DFT results

Task: estimate the LDA on r2SCAN+rVV10 geometries result for a free-standing (001) slab of antipolar orthorhombic (Pbca) HfO₂ with 6 cation layers (indexed to 10.0 Å × 5.2 Å × 5.0 Å, uncovered surfaces, 1 Si for Hf per 52 Å² of cell area, dopants in the outermost cation layer) (remark: the same calculation in r2SCAN+rVV10 missed its lab check).
Answer: segregation energy from the film's middle (negative if favorable) -2.669 eV per Si